Simulation summary

| Formula | Symmetry | Method | Remark | Result |
|---|---|---|---|---|
| Ti3Ir2NiZn3 | P-62m | LDA | doubtful: it includes the strain energy of another functional's geometry | formation energy per atom -0.5 eV per atom |
| cubic Y3FeSb | Pm-3m | optB88-vdW | - | bulk modulus B 60 GPa |
| RuAl5 | Pmmm | PBEsol | - | bulk modulus B 123 GPa |
| AgSF6 | Fm-3m | HSE06 | without LO-TO splitting | highest Γ-point phonon frequency 599 1/cm |
| rhombohedral Cs3K2AgSb2 | R-3m | PBEsol | - | ε(0) 14 |
| Ti2ZnGa | P4/mmm | PET-MAD-S 1.6 (machine-learned potential) | - | second-order elastic constant C44 98.19 GPa; Hill-averaged Poisson ratio 0.252; longitudinal sound velocity vl (polycrystalline) 5.635 km/s; aggregate shear-wave velocity VS 3.247 km/s; Debye temperature from elastic constants 432.6 K |
| La2PtZnSi2 | P-6m2 | PBEsol | - | cell volume per atom 22 Å^3/atom |
| Sr2CdBi2 | Cmc21 | SOGGA11 | - | cell volume per atom 38 Å^3/atom |